First-principles data

DFT-r2SCAN predicts that NiSe in R3m has a heat of formation of -0.33 eV atom⁻¹. When NiSe (phase not stated) is measured, the formation enthalpy is -74.9 kJ/mol (298 K). DFT-r2SCAN gives trigonal Al₄Si₃P₈ in P3m1, no. 156 a heat of formation of -0.38 eV atom⁻¹. DFT-r2SCAN predicts that cubic Ta₇Mo₅Os₄ in P-43m, no. 215 has a total magnetic moment per atom of 0.00 μB per atom. DFT-PBEsol gives cubic FrSm₆₃ in Fm-3m, no. 225 a compression modulus of 39 GPa. r²SCAN+rVV10 predicts that rhombohedral GaAl₆Sb₇ in R3, no. 146 has a total magnetic moment per atom of 0.00 μB per atom. DD-RSH-CAM with spin-orbit coupling gives trigonal GaGeS₂ in P-3m1, no. 164 a calculated difference between the lowest direct and fundamental band gaps (E_dir − Eg) in DD-RSH-CAM of 0.42 eV. DFT-r2SCAN gives orthorhombic TaNbIr in Cmmm, no. 65 a compression modulus of 262 GPa. DFT-r2SCAN predicts that a tetragonal FeAl(210) slab in P4/mmm, no. 123 has a work function φ of 4.30 eV. vdW-DF-cx predicts that rhombohedral Cu₂Bi₃I₂ in R-3m, no. 166 has a ρ_calc of 7.79 g cm⁻³, a signed distance to the hull of all other phases (positive above) of 264 meV/atom and a density of states at the Fermi energy of 0.60 per eV per atom. DFT-r2SCAN gives tetragonal KCa₂Y₂Os₆Si₆ in I4/mmm, no. 139 a heat of formation of -0.62 eV atom⁻¹. r²SCAN+rVV10 gives triclinic Rb₁₁Cu₄Nb₅Te₂₀ in P1, no. 1 a total magnetic moment per atom of 0.00 μB per atom. r²SCAN+U predicts that rhombohedral Ac₄Cu₃WO₁₂ in R-3c, no. 167 has a ρ_calc of 9.28 g cm⁻³ and a signed distance to the hull of all other phases (positive above) of 47 meV/atom. RPBE predicts that a tetragonal Mn₂Fe₃Zn(001) slab in P4/mmm, no. 123 (slab: large) has a ΔE_H (RPBE) of -0.49 eV, a ΔE_N (RPBE) of -1.49 eV and a hydrogen adsorption energy minus nitrogen adsorption energy calculated with the RPBE functional of 1.00 eV. DFT-r2SCAN gives the (041) surface of LiCu3ZnSi2S7 in Cc (remark: may be polar) a surface energy per unit area of 0.48 J m⁻². HSE06+D3 predicts that Ca2Cd2As2Te in R-3m has a total magnetic moment per atom of 0.00 μB per atom. DFT-r2SCAN gives orthorhombic BaNb₂O₆ in C222₁, no. 20 a G-modulus of 59 GPa and a Young's modulus of 148 GPa. DFT-r2SCAN predicts that monoclinic SrO₂ in C2/c, no. 15 has a ρ_calc of 4.52 g cm⁻³, a signed distance to the hull of all other phases (positive above) of -105 meV/atom and an energy of cohesion of 4.57 eV atom⁻¹. Experimentally, SrO2 (I4/mmm) has a density of 4.78 g/cm³. r²SCAN+rVV10 predicts that orthorhombic Cs₄TiSiAs₄ in I222, no. 23 has a ρ_calc of 4.26 g cm⁻³, a signed distance to the hull of all other phases (positive above) of 0 meV/atom and an energy of cohesion of 3.24 eV atom⁻¹. DFT-r2SCAN gives monoclinic CaNd₃Ta₂N₆ in C2/m, no. 12 a compression modulus of 181 GPa. DFT-HSE06 gives Mg2RuSi2 in C2/m a calculated band gap of 0.00 eV. r²SCAN+rVV10 predicts that orthorhombic Ba₂BeS₂F₂ in Ibam, no. 72 has a compression modulus of 48 GPa. HSE06 with spin-orbit coupling where it matters, at 300 K predicts that orthorhombic ordered ZnBeSe₁.₅S₀.₅ in Pmn2₁, no. 31 (carriers: holes) has a valence-band DOS effective mass md* from HSE06 of 0.69 m_e. DFT-r2SCAN gives Ru5Al8 in I4/mmm a compression modulus of 192 GPa. DFT-r2SCAN gives tetragonal Ba₃Ni₂O₆ in I4/mmm, no. 139 a G-modulus of 51 GPa and a Young's modulus of 131 GPa. r²SCAN+rVV10 predicts that triclinic RbSn₃₀MoSe₃₂ in P1, no. 1 has a volume of 27.3 Å^3/atom. r²SCAN+D4 gives a tetragonal Bi₃O₂S₂I(100) slab in I4mm, no. 107 a surface energy per unit area of 0.58 J m⁻². DFT-r2SCAN gives LiCa9PbCuNi4Si8O32 in P1 a G-modulus of 44 GPa and a Young's modulus of 114 GPa. DFT-r2SCAN predicts that hexagonal BaMg₂₇B₄₈ in P-62m, no. 189 has a ρ_calc of 2.57 g cm⁻³, a signed distance to the hull of all other phases (positive above) of 39 meV/atom, an energy of cohesion of 4.70 eV atom⁻¹ and a density of states at the Fermi energy of 0.27 per eV per atom. r²SCAN+rVV10 predicts that ZnV2Si21O48 in C2 has a hole self-trapping energy of 0.90 eV and a position of the hole polaron level relative to the valence band edge of 1.92 eV. DFT-r2SCAN predicts that trigonal CsBaHf₆N₉ in P312, no. 149 has a total magnetic moment per atom of 0.00 μB per atom. the study of a defect (r²SCAN+rVV10, along one configuration coordinate) gives substitutional P on the S site in 2H-ZnS a RT width of the acceptor PL band of 0.33 eV and a defect electron-phonon coupling strength (Huang-Rhys S) of 10.1. r²SCAN+D4 gives rhombohedral SiAs₂Te₄ in R-3m, no. 166 a G-modulus of 28 GPa and a Young's modulus of 67 GPa.